Simulation summary

According to transition-state theory on r2SCAN+rVV10, MoCl5 adsorbed on a full inhibitor layer of CF3C2H4SH (bound by CF3C2H4SH + OH* → C3H4SF3* + H2O; 2.7 per nm²) on a-Al2O3 with a surface OH coverage of 7.2 per nm² (1.11 nm² of surface per supercell) (remark: not checked against measurements; one patch of a glass that a learned potential made; the slab has a lower form; with estimated vibrations) has an activation energy of non-dissociative desorption at 400 °C (Arrhenius) of 1.75 eV, a log10(A_des / s⁻¹) for molecular desorption at 400 °C of 19.4, a base-10 logarithm of the rate constant for desorption of the intact molecule in s⁻¹ at 250 °C of 2.5, a base-10 logarithm of the rate constant for desorption of the intact molecule in s⁻¹ at 400 °C of 6.3 and a base-10 logarithm of the rate constant for desorption of the intact molecule in s⁻¹ at 550 °C of 8.7.
At the transition-state theory on rev-vdW-DF2//r2SCAN+rVV10 level, MoO2Cl2 adsorbed on a full inhibitor layer of (dimethylamino)trimethylsilane (bound by SiMe3(NMe2) → SiC5H14N* + ½ H2; 1.9 per nm²) on clean Ru(0001) (1.57 nm² of surface per supercell) (remark: not checked against measurements; it binds more strongly between the inhibitors; with estimated vibrations) shows an activation energy of non-dissociative desorption at 400 °C (Arrhenius) of 0.61 eV, a base-10 logarithm of the rate constant for desorption of the intact molecule in s⁻¹ at 250 °C of 11.5 and a base-10 logarithm of the rate constant for desorption of the intact molecule in s⁻¹ at 400 °C of 12.8.
According to transition-state theory on r2SCAN+rVV10, dichlorobis(cyclopentadienyl)hafnium adsorbed on a full inhibitor layer of acetic acid (bound by AcOH + OH* → C2H3O2* + H2O; 3.4 per nm²) on a-SiO2 with a surface OH coverage of 4.1 per nm² (1.45 nm² of surface per supercell) (remark: not checked against measurements; one patch of a glass that a learned potential made; the slab has a lower form; with estimated vibrations) has an activation energy of non-dissociative desorption at 250 °C (Arrhenius) of 0.82 eV, a log10(A_des / s⁻¹) for molecular desorption at 250 °C of 17.6, a base-10 logarithm of the rate constant for desorption of the intact molecule in s⁻¹ at 150 °C of 7.8, a base-10 logarithm of the rate constant for desorption of the intact molecule in s⁻¹ at 250 °C of 9.7 and a base-10 logarithm of the rate constant for desorption of the intact molecule in s⁻¹ at 350 °C of 11.0.
According to transition-state theory on r2SCAN+rVV10, HfCl4 adsorbed on a full inhibitor layer of 3-hexyne (bound by hexyne + H* → C6H11*; 2.5 per nm²), less one molecule per cell, on a-HfO2 with a surface OH coverage of 6.7 per nm² (1.19 nm² of surface per supercell) (remark: not checked against measurements; one patch of a glass that a learned potential made; with estimated vibrations) has an activation energy of non-dissociative desorption at 250 °C (Arrhenius) of 1.84 eV, a log10(A_des / s⁻¹) for molecular desorption at 250 °C of 17.7, a base-10 logarithm of the rate constant for desorption of the intact molecule in s⁻¹ at 150 °C of -4.2, a base-10 logarithm of the rate constant for desorption of the intact molecule in s⁻¹ at 250 °C of 0.0 and a base-10 logarithm of the rate constant for desorption of the intact molecule in s⁻¹ at 350 °C of 2.8.
According to transition-state theory on rev-vdW-DF2//r2SCAN+rVV10, tetrakis(dimethylamido)molybdenum adsorbed on a full inhibitor layer of butanethiol (bound by BuSH → C4H9* + S* + ½ H2; 2.7 per nm²), less one molecule per cell, on clean W(110) (1.48 nm² of surface per supercell) (remark: not checked against measurements; it binds more strongly between the inhibitors; its electronic state is in doubt; rates may be too high at low temperature; with estimated vibrations) has an activation energy of non-dissociative desorption at 250 °C (Arrhenius) of 0.96 eV, a base-10 logarithm of the rate constant for desorption of the intact molecule in s⁻¹ at 150 °C of 7.1, a base-10 logarithm of the rate constant for desorption of the intact molecule in s⁻¹ at 250 °C of 9.4 and a base-10 logarithm of the rate constant for desorption of the intact molecule in s⁻¹ at 350 °C of 10.8.
At the transition-state theory on rev-vdW-DF2//r2SCAN+rVV10 level, trimethoxy(propyl)silane adsorbed on TiN(111) with θ(O) = 1 at the next N sites and θ(H) = 1/3 on top of the O (0.93 nm² of surface per supercell) (remark: not checked against measurements; includes a surface proton's move) shows an activation energy of non-dissociative desorption at 250 °C (Arrhenius) of 1.07 eV, a base-10 logarithm of the rate constant for desorption of the intact molecule in s⁻¹ at 150 °C of 6.6, a base-10 logarithm of the rate constant for desorption of the intact molecule in s⁻¹ at 250 °C of 9.0, a base-10 logarithm of the rate constant for desorption of the intact molecule in s⁻¹ at 350 °C of 10.7 and a base-10 logarithm of the rate constant for desorption of the intact molecule in s⁻¹ at 450 °C of 11.9.
According to transition-state theory on optB88-vdW//r2SCAN+rVV10, bis(acetylacetonato)dioxomolybdenum adsorbed on a full inhibitor layer of acetic acid (bound by AcOH + NH2* → C2H3O2* + NH3; 4.3 per nm²) on amorphous Si3N4 with surface densities of 4.3 NH2 and 4.3 NH per nm² (1.16 nm² of surface per supercell) (remark: not checked against measurements; one patch of a glass that a learned potential made; the slab has a lower form; with estimated vibrations) has an activation energy of non-dissociative desorption at 250 °C (Arrhenius) of 1.14 eV, a base-10 logarithm of the rate constant for desorption of the intact molecule in s⁻¹ at 150 °C of 4.9, a base-10 logarithm of the rate constant for desorption of the intact molecule in s⁻¹ at 250 °C of 7.5 and a base-10 logarithm of the rate constant for desorption of the intact molecule in s⁻¹ at 350 °C of 9.3.
According to transition-state theory on rev-vdW-DF2//r2SCAN+rVV10, butanoic acid adsorbed on clean Mo(110) (1.12 nm² of surface per supercell) (remark: this method missed its lab check on desorption) has an activation energy of non-dissociative desorption at 250 °C (Arrhenius) of 1.76 eV, a base-10 logarithm of the rate constant for desorption of the intact molecule in s⁻¹ at 150 °C of -2.6, a base-10 logarithm of the rate constant for desorption of the intact molecule in s⁻¹ at 250 °C of 1.5, a base-10 logarithm of the rate constant for desorption of the intact molecule in s⁻¹ at 350 °C of 4.2 and a base-10 logarithm of the rate constant for desorption of the intact molecule in s⁻¹ at 450 °C of 6.1.